Computed values

With HSE06, we obtain for CuGe2P3 [Imm2] (remark: doubtful: it includes the strain energy of another functional's geometry) a ΔEf of -0.13 eV/atom. With SevenNet-l3i5 (machine-learned potential), we obtain for Li3NbO4 [I-43m] a ΔEf of -2.36 eV/atom. Calculations on monoclinic In2AlAs3 [C2, monoclinic] with HSE06 yield a ΔEf of -0.44 eV/atom. With r2SCAN+D3(BJ)-ATM, we obtain for monoclinic Hf3S2SeTe3 [Cm, monoclinic] a ΔEf of -1.36 eV/atom. Calculations on monoclinic TiSn3S2Se6 [Cm, monoclinic] with r2SCAN+D3(BJ) yield a ΔEf of -0.67 eV/atom. With HSE06, we obtain for hexagonal Sc2SeS [P63/mmc, hexagonal] (remark: doubtful: it includes the strain energy of another functional's geometry) a ΔEf of -1.96 eV/atom. Calculations on Mg2HgSe2Te [Cmc21] with HSE06 (remark: doubtful: it includes the strain energy of another functional's geometry) yield a ΔEf of -0.96 eV/atom. Calculations on trigonal RaCd2P2 [P-3m1, trigonal] with r²SCAN yield a ΔEf of -0.68 eV/atom.